Within r2SCAN+D3(BJ)-ATM, Ta₂Ba₃O₈ (R-3m, #166) is found to have an electron effective mass m* of 0.44 m_0.

ZnHgCd₂Se₄ (Cm, #8) was studied in WC (remark: doubtful: the gap is so narrow that the bands may be inverted), where its electron effective mass m* equals 0.03 m_0.

HfAlNaO₄ (I-4, #82) was studied in r2SCAN, where its electron effective mass m* equals 0.54 m_0.

InCdRbI₆ (P312, #149) was studied in r2SCAN+D3(BJ)-ATM, where its electron effective mass m* equals 0.64 m_0.